Simulation summary

BaIr2Ga9 (space group P6/mmm), Ru substituting for Ir, 1 in 4 by r²SCAN → energy of substitution 0.32 eV
(010) MgCdSeTe surface (space group Cc, No. 9), 13.2 Å slab by DFT-LDA (remark: doubtful: it includes the strain energy of another functional's geometry) → surface energy γ 0.40 J/m^2
LiAlP2S6 (space group C2/c, No. 15), isolated sheet, N = 2 layers by r²SCAN → conduction band minimum below the vacuum level 3.46 eV
Mo2S2SeTe, substitutional Sb on the S site (Sb(S)) (site 1 of 2) in a sheet, on 1 of 12 sublattice sites by r²SCAN → lattice parameter along the a axis 3.316 Å, lattice parameter b 5.716 Å, out-of-plane distance between the outermost atoms 3.691 Å, average distance from the dopant site to its 3 nearest neighbors 2.788 Å, relative variation of the area per atom 0.396 %
MgYPdAu, (110) surface slab, roughly 12 Å in thickness, outermost Au sites occupied by Zn by r²SCAN → D(E) averaged from about 0.2 eV below to about 0.2 eV above EF 0.602 states/eV per atom
Ba2TiMoO6 (space group I4/mmm, No. 139), substitutional Cl on the O site (Cl(O)), on 1 of 18 sublattice sites by r²SCAN → D(E) averaged from about 0.4 eV below to about 0.4 eV above EF 0.395 states/eV per atom
KRbPt2F12 (space group R-3m) by PET-MAD-S 1.6 (machine-learned potential) → incompressibility 22 GPa
V2MoGe6 (space group C222, No. 21), neutral vanadium monovacancy (v(V)), 36 atoms/cell by r²SCAN → average nearest-neighbor outward relaxation at the defect site -0.043 Å, largest displacement of a host atom 0.119 Å
Ba2Zn2SeS3 (space group Pm, No. 6) by MACE-MPA-0 (machine-learned potential) → S-wave velocity of the polycrystalline material 1.729 km/s, Debye temperature derived from elastic moduli 177.1 K
V2Cu (space group Fmmm, No. 69) by BEEF-vdW → D(E) averaged from about 0.4 eV below to about 0.4 eV above EF 0.953 states/eV per atom
Sn3PtS8 (space group R-3m, No. 166), neutral Pt-on-S antisite defect (Pt(S)) (next to 3 Sn), 24 atoms/cell by HSE06+D3(BJ) → calculated maximum bandgap in the neighbourhood of the Fermi energy 1.218 eV, calculated HOMO-LUMO energy gap ΔEHL 1.218 eV
Ta2VFe (space group Fm-3m, No. 225) by MACE-MPA-0 (machine-learned potential) → incompressibility 222 GPa
hexagonal trinickel nitride by HSE → calculated bandgap energy 0.00 eV
Ge3C2 (space group I-4m2), neutral Ge vacancy (site 1 of 4), 50-atom cell by r²SCAN → D(E) averaged from about 0.4 eV below to about 0.4 eV above EF 0.168 states/eV per atom
Ca2YGa6, (10-10) film, about 13 Å thick ({11-20} on the underlying hexagonal axes), with Sc for the outermost Ca by r²SCAN → D(E) averaged from about 0.2 eV below to about 0.2 eV above EF 0.505 states/eV per atom
CaRuB (space group P4/nmm, No. 129), neutral Ru self-interstitial (Ru(i)), 24 atoms/cell by MVS → D(E) averaged from about 0.4 eV below to about 0.4 eV above EF 0.535 states/eV per atom
Mg4Zn4S5Te3 (space group P3m1, No. 156), neutral Te self-interstitial (Te(i)), 64 atoms/cell by HISS → calculated maximum bandgap in the neighbourhood of the Fermi energy 1.540 eV, calculated HOMO-LUMO energy gap ΔEHL 1.540 eV
BiIn2SbTe6 (space group Cm), neutral Te-on-In antisite (site 2 of 2), 30-atom cell by r²SCAN+rVV10+SOC → calculated HOMO-LUMO energy gap ΔEHL 0.000 eV
CuGaSeTe (space group I2_12_12_1, No. 24) by PET-OMat-S (machine-learned potential) → Voigt–Reuss–Hill shear modulus 24.66 GPa, isotropic Young's modulus in the Voigt–Reuss–Hill (VRH) scheme 63.92 GPa, isotropic Poisson ratio (VRH) 0.296, longitudinal sound velocity vl (polycrystalline) 3.913 km/s, S-wave velocity of the polycrystalline material 2.106 km/s, Debye temperature derived from elastic moduli 238.2 K
(010) HfMnO4 surface (space group P2/c, No. 13), 5.1 Å slab by HSE (remark: not the ground state) → calculated bandgap energy 2.83 eV
Hf10Zn4AlGa (space group Cmmm, No. 65) by GGA-PBEsol (remark: doubtful: it relaxed to a cell whose proportions differ from the given one's by over 8%) → incompressibility 117 GPa
ZrNb5Mo10 (space group I4_1/amd, No. 141), two solute atoms far from each other by r²SCAN → D(E) averaged from about 0.4 eV below to about 0.4 eV above EF 0.611 states/eV per atom, defect pairing energy (negative when pairing is favourable) 0.072 eV
In3Al3P5Sb (space group P3m1), Ge substituting for Al (site 2 of 3), 1 in 12 by GGA-PBEsol → energy of substitution 1.41 eV
anti-CdI2-type Ti2O (space group P-3m1), S substituting for O, 1 in 9 by HISS → D(E) averaged from about 0.4 eV below to about 0.4 eV above EF 0.244 states/eV per atom